Q: What does r2SCAN+rVV10 give for HfCl4 adsorbed on a full inhibitor layer of bis(dimethylamino)dimethylsilane (bound by SiMe2(NMe2)2 → SiC6H17N2* + ½ H2; 1.2 per nm²) on clean Pt(111) surface (surface cell area 1.67 nm²)?
A: The nearest-neighbor distance from the molecule's Cl to surface Pt is 2.48 Å, the nearest-neighbor distance from the molecule's Hf to surface Pt is 2.68 Å, the z-position of the precursor Hf relative to the top heavy atom of the undisturbed layer is -2.4 Å and the sum of the Bader net atomic charges over the adsorbed molecule is -0.15 e.